Simulation summary

formula	case	theory	result
aqueous species VO(NH3)(OH)(H2O)3⁺	distorted octahedron, spin multiplicity 2	ωB97M-V/SMD//B3LYP-D4 with no outer waters	IAO charge on V 1.41 e; intrinsic atomic orbital charge on the ammonia ligand 0.26 e; average intrinsic atomic orbital (IAO) charge per coordinated water molecule 0.15 e; IAO atomic charge of the oxido ligand -0.58 e; q_IAO(OH ligand) -0.52 e; IAO charge on the most positive H 0.442 e
aqueous species V(C4H4O6)(H2O)4⁺	octahedral, triplet, ligand bound by 1 alcohol O and 1 carboxyl O, protonated at alcohol O and carboxyl O; ligand, in any protonation state: L-tartrate	ωB97M-V/SMD//B3LYP-D4 with no outer waters	IAO charge on V 1.46 e; net IAO charge of the L-tartrate ligand -1.12 e; average intrinsic atomic orbital (IAO) charge per coordinated water molecule 0.17 e; IAO charge on the most positive H 0.446 e; Nα − Nβ on V 2.00